Calculated properties

r2SCAN+rVV10 gives the reaction B-O + HBr → B-Br + H-O of one molecule with one B-O bond in B/P co-doped amorphous silica (3 B and 2 P per 14 Si, Si$_{28}$B$_{6}$P$_{4}$O$_{75}$ supercell) (one typical 1.38 Å bond, attacked B coordination: 3 O, leaving O coordination: 1 B + 1 P, angle at leaving O: 142°, molecule adjacent, before reaction) (remark: the glass is a bond-switching model) a partial charge of the attacked boron from Bader analysis of 2.43 e, an AIM charge on the departing oxygen atom of -1.59 e, a net Bader charge on the reacting molecule's Br of -0.14 e and an AIM charge on the hydrogen atom being transferred of 0.17 e.